DFT results

crystal & system & functional & mean Born effective charge on Y atoms [e] & mean Born effective charge on Hf atoms [e] & mean Born effective charge on Zr atoms [e] & mean Born effective charge on O atoms [e] \\
\hline
yttrium-doped Hf0.5Zr0.5O2 in the polar Pca2_1 phase, Y on 6.25% of cation sites with compensating V_O on 1.56% of O sites & (001) film, εxx = εyy = +2%, single SQS cell (Hf15Zr15Y2O63) & r²SCAN+rVV10 & 3.95 & 5.21 & 5.28 & -2.62 \\